First-principles data

harmonic transition-state theory on RPBE//rev-vdW-DF2 gives CH3CHCH2N(CH3)CH3(a) → CH3N(CH3)CH2CHCH2(a) + H(a) on the Al-terminated (10-11) face of Ni2Al3 (remark: the barrier may be too low, as DFT didn't follow the whole path) a log10 of the rate constant of the forward reaction in s⁻¹ at 200 °C of -2.8, a log10 of the rate constant of the forward reaction in s⁻¹ at 300 °C of 0.0, a log10 of the rate constant of the forward reaction in s⁻¹ at 400 °C of 1.9 and a log10 of the site-normalized backward rate constant in s⁻¹ at unit coverages, 300 °C of -1.3.
HSE06 on r2SCAN geometries gives a Zn atom (neighbours O at 1.86, 1.87 and 1.95 Å; nearest metal Zn at 2.56 Å; 2.09 Å from the defect) at an O vacancy (charge +2; the missing O was bonded to 1 In and 2 Zn; nearest metals Zn at 2.1 Å, Zn at 2.1 Å, In at 2.5 Å, In at 3.4 Å and Zn at 3.5 Å) in amorphous In-Zn-O with In:Zn = 1:1 (remark: such values missed their lab check; a learned potential made the glass) a ⁶⁷Zn quadrupole coupling C_Q (eQV_zz/h) of 49.5 MHz and a quadrupolar asymmetry parameter ηQ of 0.51.
rev-vdW-DF2 on r2SCAN+rVV10 geometries predicts that the reaction B-O + CH3OH → B-OCH3 + H-O of one molecule with one B-O bond in borophosphosilicate glass with three B and two P to 14 Si (modelled as Si28B6P4O75) (at one 1.36 Å bond picked as typical, with the attacked B bonded to 3 O, and the leaving O to 1 B and 1 Si at an angle of 139° to the bond) (remark: the same calculation in r2SCAN+rVV10 missed its lab check on reaction energies; the glass is a bond-switching model) has a ΔrE relative to the infinitely separated molecule and glass, negative if exoergic of -0.06 eV.
hybrid DFT (HSE06) gives B on Si's site next to Sn on Si's site in α-quartz SiO2 in P3221 (in its lowest form at each charge) (remark: the supercell may bias an open shell's anisotropy; not checked against measurements) a ΔEf (q = 0) at a hydrostatic volume change ΔV/V0 = -1.5% of -5 meV, a ΔEf (q = 0) at a hydrostatic volume change ΔV/V0 = +1.5% of 10 meV, an E_form(ε_biax = -2%) − E_form(ε_biax = 0), (001) plane, q = 0 of -52 meV, an E_form(ε_biax = +2%) − E_form(ε_biax = 0), (001) plane, q = 0 of 62 meV, a ΔE_form (-1% strain, uniaxial stress ∥ [100], q = 0, most stable orientation) of -48 meV and a ΔE_form (+1% strain, uniaxial stress ∥ [100], q = 0, most stable orientation) of -18 meV.
RPBE//rev-vdW-DF2 gives the surface reaction AlHF2_ads → AlF2_ads + H_ads on RuAl(110), Al/Ru termination (remark: the top lies below the separated reactants or products) an intrinsic activation energy of the surface step, from the adsorbed reactant of 0.09 eV and a transition-state energy referenced to the vapour-phase reactant of -2.00 eV.
RPBE//r2SCAN+rVV10 predicts that the ligand transfer F* + NbCl5 → Cl* + NbFCl4, which hands Cl to a top Al atom (originally bonded to 5 F) on α-AlF3(01-12) at its fivefold site (1.92 nm² cell) (remark: not checked against measurements) has a binding energy of the reactant on the surface before reaction (negative if bound) of -0.23 eV.
transition-state theory on r2SCAN+rVV10 gives a single Co adatom on Al(111) with Bi in a quarter of its top layer (remark: not checked against measurements; the search for paths was incomplete; a lower route may have been missed; the adatom is metastable, as it's lower once it enters or rearranges the surface; the adatom is partly embedded, or the surface buckles under it; the added element's arrangement is assumed; the prefactor is assumed, and may be tenfold off) a jump rate per path along the easiest diffusion direction at 25 °C of 24000 s⁻¹, a jump rate per path along the easiest diffusion direction at 100 °C of 1.5e+06 s⁻¹, a jump rate per path along the easiest diffusion direction at 250 °C of 1.7e+08 s⁻¹ and a jump rate per path along the easiest diffusion direction at 400 °C of 2.6e+09 s⁻¹.
HISS gives interstitial C in diamond cubic Si in Fd-3m (net spin 1 μB at charge +1 and 0 μB at charge 0) (remark: such barriers missed their lab check, and real ones can be far lower) a classical barrier for electron capture at charge state +1 (configuration-coordinate diagram) of 1.07 eV, a non-radiative electron-capture barrier by Marcus theory, starting from charge state +1 of 1.07 eV, an Eb,p (classical, CC diagram, q = 0 before capture) of 0.34 eV and a Marcus barrier for hole capture in charge state 0 of 0.26 eV.
r2SCAN+rVV10 on rev-vdW-DF2 geometries gives an ordered monolayer of C6H6O (R-OH → RO* + ½ H2, R = phenyl) on bare Ta(110) surface (remark: not checked against measurements; a small difference, which magnifies errors; at one density or more, a ring has leant over, and binds through its carbons) an energy change per molecule added on taking the packing density from 3.72 to 4.35 per nm² (negative if energy is released) of -2.3 eV and an energy change per molecule added on taking the packing density from 4.35 to 5.21 per nm² (negative if energy is released) of 0.3 eV.
hybrid DFT (HSE06) predicts that a lithium-on-aluminum substitution in corundum (alumina) (spin state with total moment 1 μB for defect charge -1 and 0 μB for defect charge -2) has a configuration coordinate displacement ΔQ for the -1/-2 transition of 1.51 amu^½ Å and a peak atomic displacement for the -1/-2 charge-state pair of 0.16 angstrom.
r2SCAN+rVV10 predicts that a surface W atom (bonded to 10 W, and to F of the adsorbate; 0.1 Å above the adsorbate-free surface's top heavy atom) beside intact adsorbed HF on clean W(110) surface (areal coverage of 0.88 per square nanometer) (remark: at best metastable, as a reacted form is lower) has a min. W-W bond distance of 2.72 angstrom, a largest bond length d(W–W) of 3.18 angstrom and a length of the W-F bond to the adsorbed species of 2.38 angstrom.
HSE06 on r2SCAN geometries gives an O atom (bonded to 1 In, 1 Ga and 1 Zn; 2.73 Å from the defect) at an O vacancy with one H 2.2 Å away (charge -1; as H on metal; the missing O was bonded to 2 Ga and 1 Zn; the metals nearest to the vacant site are Ga at 1.6 Å, Zn at 1.7 Å, Ga at 2.7 Å, Zn at 3.1 Å and Zn at 3.2 Å) in amorphous In-Ga-Zn oxide (In:Ga:Zn = 1:1:2) (remark: such values missed their lab check; a learned potential made the glass; metals trap two of the electrons, and in HSE06 such forms are almost never as stable as charge +1; includes a lasting rearrangement of the glass) a NQCC C_Q for ¹⁷O of 5.82 MHz.
G0W0@ωB97X-D3(BJ)//ωB97X-D3(BJ) gives gaseous ReCl (name: rhenium monochloride) (remark: not checked against measurements; a ground state's spin is unsure) a negative of the energy of occupied level 1 relative to vacuum, counted from the highest, degenerate levels grouped of 7.2 eV, a negative of the energy of occupied level 2 relative to vacuum, counted from the highest, degenerate levels grouped of 9.4 eV, a negative of the energy of occupied level 3 relative to vacuum, counted from the highest, degenerate levels grouped of 9.4 eV, a negative of the energy of occupied level 4 relative to vacuum, counted from the highest, degenerate levels grouped of 10.0 eV, a negative of the energy of occupied level 5 relative to vacuum, counted from the highest, degenerate levels grouped of 12.0 eV and a negative of the energy of occupied level 6 relative to vacuum, counted from the highest, degenerate levels grouped of 12.8 eV.
HSE06 (partly with r2SCAN force constants) + T-matrix predicts that Ge on Al's site in wurtzite AlN in P63mc (charge +1) (remark: not checked against measurements; the defect's scattering is probably a little low; a charged defect's resonance can depend on the cell's size) has a lowest phonon scattering resonance frequency (sharp or broad) from phase-shift analysis of 6.7 THz.
DFT (r2SCAN) predicts that a fluorine-on-sulfur substitution complexed with an oxygen-on-sulfur substitution in molybdenite (molybdenum disulfide) in P63/mmc (2H polytype, at the measured lattice, charge -1, atom: O with 3 Mo at 1.99 to 2.06 Å and 1 F at 2.55 Å, part of the defect) has a QTAIM atomic charge of O in the ground state of -1.07 e.
HSE06//r2SCAN+rVV10 gives the removal of one surface atom as SnF4(g) on initially clean rutile SnO2(110) with 7.0 adsorbed HF molecules per nm² (lateral cell area of 1.29 nm²) (remark: not checked against measurements; an upper bound; sensitive to the slab's thickness) a lowest removal energy found among the sites, with any ligands supplied by the surface of 4.10 eV.